First-principles data

Q: What does EAM (force field) give for TaMo6 [R-3m, #166]?
A: The bulk elastic modulus is 258 GPa.